According to transition-state theory with Eckart tunneling on PBE0-D3(BJ)//ωB97X-D3(BJ), the homogeneous gas-phase protolytic reaction between SiH(CH$_3$)(OH)$_2$ and H$_2$O producing SiH(OH)$_3$ and CH$_4$ (remark: the same calculation in ωB97M-V missed its lab check on rates) has a log10 rate constant (cm3 molecule-1 s-1, 100 °C, high-P limit) of -34.6, a log10 rate constant (cm3 molecule-1 s-1, 200 °C, high-P limit) of -30.5, a log10 rate constant (cm3 molecule-1 s-1, 300 °C, high-P limit) of -27.8 and a log10 rate constant (cm3 molecule-1 s-1, 400 °C, high-P limit) of -25.8.

According to transition-state theory with Eckart tunneling on r2SCAN-D4//ωB97X-D3(BJ), the gas-phase addition Mo((CH3)3CN)2Cl2 + HI → Mo((CH3)3CNH)((CH3)3CN)Cl2I (remark: not checked against measurements; may be far slower at low pressure) has a log10 rate constant (cm3 molecule-1 s-1, 100 °C, high-P limit) of -13.0, a log10 rate constant (cm3 molecule-1 s-1, 200 °C, high-P limit) of -13.1, a log10 rate constant (cm3 molecule-1 s-1, 300 °C, high-P limit) of -13.2 and a log10 rate constant (cm3 molecule-1 s-1, 400 °C, high-P limit) of -13.2.

At the transition-state theory with Eckart tunneling on r2SCAN-D4//ωB97X-D3(BJ) level, the homogeneous gas-phase protolytic reaction between MoO(CH$_3$O)$_3$Cl and CH$_3$OH producing MoO(CH$_3$O)$_4$ and HCl (remark: the same calculation in ωB97M-V missed its lab check on rates) shows a log10 rate constant (cm3 molecule-1 s-1, 100 °C, high-P limit) of -14.6, a log10 rate constant (cm3 molecule-1 s-1, 200 °C, high-P limit) of -14.5, a log10 rate constant (cm3 molecule-1 s-1, 300 °C, high-P limit) of -14.6 and a log10 rate constant (cm3 molecule-1 s-1, 400 °C, high-P limit) of -14.6.

According to transition-state theory with Eckart tunneling on PBE0-D3(BJ)//ωB97X-D3(BJ), the protolysis reaction TaBr$_5$(g) + (CH$_3$)$_3$CNH$_2$(g) → Ta((CH$_3$)$_3$CNH)Br$_4$(g) + HBr(g) (remark: the same calculation in ωB97M-V missed its lab check on rates) has a log10 rate constant (cm3 molecule-1 s-1, 100 °C, high-P limit) of -19.8, a log10 rate constant (cm3 molecule-1 s-1, 200 °C, high-P limit) of -18.9, a log10 rate constant (cm3 molecule-1 s-1, 300 °C, high-P limit) of -18.3 and a log10 rate constant (cm3 molecule-1 s-1, 400 °C, high-P limit) of -17.8.

At the transition-state theory with Eckart tunneling on ωB97M-V//ωB97X-D3(BJ) level, the gas-phase protolysis MoO2(acac)2 + HCOOH → MoO2(HCOO)(acac) + Hacac (Hacac: acetylacetone (enol), acac: acetylacetonate) (remark: this method missed its lab check on rates; overstated, as the saddle lies below the reactants) shows a log10 rate constant (cm3 molecule-1 s-1, 100 °C, high-P limit) of -14.2, a log10 rate constant (cm3 molecule-1 s-1, 200 °C, high-P limit) of -14.4, a log10 rate constant (cm3 molecule-1 s-1, 300 °C, high-P limit) of -14.5 and a log10 rate constant (cm3 molecule-1 s-1, 400 °C, high-P limit) of -14.5.

According to transition-state theory with Eckart tunneling on ωB97M-V//ωB97X-D3(BJ), the gas-phase oxidative addition Rh(CH2CHCH2)(CO) + HF → RhH(CH2CHCH2)F(CO) (remark: this method missed its lab check on rates; may be far slower at low pressure) has a log10 rate constant (cm3 molecule-1 s-1, 100 °C, high-P limit) of -18.5, a log10 rate constant (cm3 molecule-1 s-1, 200 °C, high-P limit) of -17.4, a log10 rate constant (cm3 molecule-1 s-1, 300 °C, high-P limit) of -16.6 and a log10 rate constant (cm3 molecule-1 s-1, 400 °C, high-P limit) of -16.1.

According to transition-state theory with Eckart tunneling on ωB97M-V//ωB97X-D3(BJ), the gas-phase silylation Ir(Me-amd)(CO)2 + Si2H6 → Ir(SiH3)(CO)2 + SiH3N(C(CH3)(NCH3))(CH3) (Me-amd: N,N'-dimethylacetamidinate) (remark: not checked against measurements) has a log10 rate constant (cm3 molecule-1 s-1, 100 °C, high-P limit) of -21.2, a log10 rate constant (cm3 molecule-1 s-1, 200 °C, high-P limit) of -20.0, a log10 rate constant (cm3 molecule-1 s-1, 300 °C, high-P limit) of -19.1 and a log10 rate constant (cm3 molecule-1 s-1, 400 °C, high-P limit) of -18.5.

At the transition-state theory with Eckart tunneling on PW6B95-D3(BJ)//ωB97X-D3(BJ) level, the gas-phase abstraction Ru(cymene)(chd) + CH3 → Ru(cyclo[CH2CHCHCHCHCH])(cymene) + CH4 (chd: 1,3-cyclohexadiene, cymene: p-cymene) (remark: not checked against measurements) shows a log10 rate constant (cm3 molecule-1 s-1, 100 °C, high-P limit) of -16.2, a log10 rate constant (cm3 molecule-1 s-1, 200 °C, high-P limit) of -15.7, a log10 rate constant (cm3 molecule-1 s-1, 300 °C, high-P limit) of -15.3 and a log10 rate constant (cm3 molecule-1 s-1, 400 °C, high-P limit) of -15.0.